* Ba4Ag3Ga(001) surface [Pmm2], Ba termination above Ag: r²SCAN average surface energy of the two slab faces 0.30 J/m2, isotropic part of the mean tensile surface stress 0.5 N/m
* Ba2ZrS4 [I4/mmm], S migration by the vacancy mechanism, charge: -2, path: the easiest: r2SCAN+rVV10 on a learned potential's paths migration energy 0.68 eV
* CoSnTeO6(0001) surface [P-31c], a half-occupied layer of Co termination above 3 O, from the bulk band edges: r2SCAN+U conduction band minimum below the vacuum level 5.2 eV
* sinoite (Si2N2O), pair made of a boron-on-silicon substitution and the nitrogen vacancy: r²SCAN (remark: B_Si–v_N(+2) can rearrange into a lower defect; B_Si–v_N can rearrange into a lower defect) metastable trap level Et − Ev (2+/1+) 0.41 eV
* RbGdS2(0001) surface [R-3m], a half-occupied layer of Rb termination above S, from the bulk band edges: HSE06 ionization energy 2.3 eV
* Sr2Pd3CuSn4 [P-4m2]: r²SCAN E_form -0.6 eV atom⁻¹
* BaSr3O4 [Cmmm], neutral oxygen vacancy, Wyck. 4h, x/a = 0.26, y/b = 0, z/c = 0.5, O-rich chemical potentials: r²SCAN defect formation energy 6.7 eV
* monoclinic HfO2 [P21/c], In on Hf's site next to N on O's site: HSE06 trap level Et − Ev (4+/3+) 0.74 eV, trap depth Ec − Et (4+/3+) 4.95 eV, trap level Et − Ev (3+/1+) 1.60 eV, trap depth Ec − Et (3+/1+) 4.09 eV, trap level Et − Ev (1+/2-) 2.10 eV, trap depth Ec − Et (1+/2-) 3.59 eV
* ZrAuIn(110) surface [F-43m], ZrAuIn termination above ZrAuIn: r²SCAN calculated Eg(surface) 0.00 eV
* Ag8In(100) surface [I4/mmm], a half-occupied layer of Ag2In termination above 3 Ag: r²SCAN mean of the two principal surface stresses (tension positive) 1.1 N/m
* CuAu-ordered GaAlAs2 [P-4m2], silicon-on-gallium substitution, Δμ at the growth limit of lowest defect ΔHf: r2SCAN with HSE06 band edges defect formation energy at mid-gap 0.39 eV
* InAlP2 [I-42d], aluminum interstitial: r2SCAN with HSE06 band edges (remark: further charges may be stable) trap level Et − Ev (3+/2+) 1.06 eV, trap depth Ec − Et (3+/2+) 1.30 eV, trap level Et − Ev (2+/1+) 1.50 eV, trap depth Ec − Et (2+/1+) 0.85 eV, trap level Et − Ev (1+/0) 2.31 eV, trap depth Ec − Et (1+/0) 0.04 eV